At the PBE0 level, a (001)-oriented monoclinic Ca2VN3 surface (space group C2/c) (5.7 Å film) shows a calculated minimum vertical band gap of 3.398 eV.